crystal & system & method & remark & spin degeneracy of the electronic ground state \\
\hline
gaseous RhO2⁺ & cation of: rhodium dioxide & ωB97M-V//ωB97X-D3(BJ) & spin-contaminated & 1 \\
gaseous GaMe(OEt)⁻ & anion of: ethoxo(methyl)gallium & ωB97M-V//ωB97X-D3(BJ) & - & 1 \\